Computed values

Crystal, Space group, System, Functional, Remark, Ground-state Bader charge of N [e], Defect-induced change in the Bader charge on nitrogen [e]
β-silicon nitride, P6₃/m, "nitrogen–silicon divacancy (V_N–V_Si), charge -1, on the N site with 3 Si at 1.73 Å and the N site with 3 Si at 1.73 to 1.74 Å, atom: N with 2 Si at 1.63 Å, 1.8 Å from the defect", DFT (r2SCAN), the vacancy's electrons may be shared out unevenly, -2.23, 0.08